Computed values

the reaction C2* → 2 C* on Si-terminated PtSi(011) (axes b < a < c) was studied in harmonic transition-state theory on optB88-vdW//rev-vdW-DF2 (remark: the same calculation in rev-vdW-DF2 missed its lab check on barriers; the surface itself rearranges), where its log10 of the forward rate constant in s⁻¹ (200 °C) equals -14.2, its log10 of the forward rate constant in s⁻¹ (300 °C) equals -9.6, its log10 of the forward rate constant in s⁻¹ (400 °C) equals -6.3 and its log10 of the backward rate constant in s⁻¹ (300 °C, per site at unit coverages) equals 6.8.